First-principles data

bare hexagonal La2O3(0001), reaction MoO2Cl2 → MoO2Cl* + Cl* (dissociative adsorption), 1.20 nm² cell by HSE06-D3(BJ)//r²SCAN+rVV10 (remark: r2SCAN+rVV10 missed its lab check on barriers; a higher saddle may lie on the way; a lower path may exist; the saddle covers only a later part of the step) → activation barrier (from the adsorbed state) 0.30 eV, transition-state energy (relative to the separated reactants) -2.54 eV, reverse barrier 1.00 eV, overall barrier (largest rise from any state to a later one) 0.30 eV
β-Si3N4(0001) with 6.0 NH2 and 6.0 NH per nm², reaction N-SiH2I* + N → N-SiHI* + NH (hydrogen abstraction by a radical; following N-H* + SiH2I2 → N-SiH2I* + HI; the grafted Si is bonded to one NH of the surface), 1.50 nm² cell by RPBE//r²SCAN+rVV10 (remark: not checked against measurements) → activation barrier (from the adsorbed state) 0.22 eV, transition-state energy (relative to the separated reactants) 0.26 eV, reverse barrier (from the adsorbed products) 0.33 eV, overall barrier (largest rise from any state to a later one, desorption included) 0.26 eV
clean TiN(100), reaction Si(nBu)(OH)3 → C4H11O3Si* + H* (by O-H scission, with the H going to the surface's N; Si(nBu)(OH)3 = butyltrihydroxysilane), 1.16 nm² cell by RPBE//r²SCAN+rVV10 (remark: r2SCAN+rVV10 missed its lab check on barriers) → activation barrier (from the adsorbed state) 0.19 eV, transition-state energy (relative to the separated reactants) 0.41 eV
dried amorphous SiO2, with strained, exposed Si and 1.4 free OH per nm², reaction GeCl4 → GeCl3* + Cl* (opening one of the surface's Si-O bonds), 1.45 nm² cell by HSE06-D3(BJ)//r²SCAN+rVV10 (remark: r2SCAN+rVV10 missed its lab check on barriers; one patch of a glass that a learned potential made; the slab has a lower form) → activation barrier (from the adsorbed state) 0.61 eV, transition-state energy (relative to the separated reactants) -0.11 eV